{"compound": "CaZn2P2", "space_group": "P-3m1", "method": "an estimate of the branch point (r2SCAN)", "charge neutrality level (CNL) measured from the top of the valence band [eV]": 0.17}
{"compound": "Mo on AlGaAs2(001)", "method": "r2SCAN with HSE06 band edges", "remark": "this method failed a lab check: a barrier's change between two contacts on one III–V crystal; this method failed a lab check: a barrier's change between two nitrides or other such compounds on Si or Ge", "n-type Schottky barrier [eV]": 0.975, "p-type Schottky barrier [eV]": 0.764}
{"compound": "Bi2O2Se(101) [I4/mmm] grown on TlBiS2(01-12) [R-3m]", "method": "r2SCAN+rVV10", "work of separation W_sep [J/m2]": 0.399, "shortest interatomic distance across the interface [Å]": 2.48, "interfacial dipole [eV]": -1.21}
{"compound": "InF3(01-12) [R-3c] on a MoS2(0001) [P6_3/mmc] substrate", "method": "r2SCAN+rVV10 with HSE06 band edges", "barrier height for holes going from InF3 to MoS2 [eV]": -4.79, "barrier height for electrons going from MoS2 to InF3 [eV]": 0.203}
{"compound": "MgSiN2(100) [Pna2_1] with a W5Si3(100) [I4/mcm] overlayer, lattice match 2", "method": "r2SCAN+rVV10 with HSE06 band edges", "remark": "this method failed a lab check: a barrier's change between two metals on one substrate", "n-type Schottky barrier [eV]": 2.99, "p-type Schottky barrier [eV]": 2.59}
{"compound": "ZrCoZn", "space_group": "Cmcm", "method": "r²SCAN", "enthalpy of formation [eV/atom]": -0.30}
{"compound": "F-43m CdSe(110) on I41/amd Mg2NF(001)", "method": "r2SCAN+rVV10", "work of separation W_sep [J/m2]": 0.713, "shortest interatomic distance across the interface [Å]": 2.28, "interfacial dipole [eV]": 1.45}
{"compound": "P63mc BeO(10-10) on I4/mmm Bi2O2Te(103)", "method": "r2SCAN+rVV10 with HSE06 band edges", "barrier height for holes going from BeO to Bi2O2Te [eV]": -3.29, "barrier height for electrons going from Bi2O2Te to BeO [eV]": 6.10}